Calculated properties

## HgZnSTe (P3m1)
B1WC results
theoretical width of the largest electronic gap close to EF: 0.469 eV
theoretical HOMO-LUMO gap: 0.469 eV

## GeAs₂Te₄ (R-3m)
HSE06 hybrid DFT results
theoretical width of the largest electronic gap close to EF: 0.429 eV
theoretical HOMO-LUMO gap: 0.429 eV

## CoGa2Al6 (Immm), (010) surface, 11.9 Å film
MACE-MPA-0 (machine-learned potential) results
surface formation energy: 1.06 J/m2

## Al₂CuAg (P3m1)
DFT-LDA results
average DOS within approximately ±0.4 eV of the Fermi level: 0.297 states/eV per atom

## In₂CuLa, (001)-oriented film, about 11 Å thick (on the ordered crystal's own axes)
DFT (PBEsol) results
unit cell dimension a: 4.504 Å
cell length b: 11.05 Å
mean nearest-neighbor separation: 2.822 Å
thickness excluding van der Waals radii: 10.04 Å

## potassium dichloroiodate (C2/c), (001)-oriented surface, 4.3 Å film
r2SCAN+D3(BJ)-ATM+SOC results
surface formation energy: 0.13 J/m2

## Al₃InP₃As (P1), gallium substitutional on aluminum (site 2 of 3), 1 in 12
HSE06 hybrid DFT results
remark: doubtful: it includes the strain energy of another functional's geometry
energy of substitution: 0.41 eV

## AgMgCsS₂ (Cmme)
MACE-MPA-0+D3(BJ) (machine-learned potential) results
cell volume per atom: 27.0 A^3/atom